Q: What does DFT (PBE) give for the AuGaAl (11-20) surface (R-3m) (6.4-Å-thick slab)?
A: The work function φ is 4.5 eV.

Q: What does DFT (PBE) give for a neutral Ga-on-P antisite in Ga2NP (R3m) (28-atom cell)?
A: The D(E) averaged from about 0.4 eV below to about 0.4 eV above EF is 0.166 states/eV per atom.

Q: What does DFT (PBE) give for the Ta2O5 (010) surface (Pmmn) (6.5-Å-thick slab)?
A: The conduction band minimum below the vacuum level is 3.6 eV.
As measured, Ta2O5 (phase not stated) has an electron affinity of 3.2 eV.

Q: What does PET-OMat-S (machine-learned potential) give for the PtSn4-type IrSn4 (001) surface (6.3-Å-thick slab)?
A: The surface energy per unit area is 0.8 J m-2.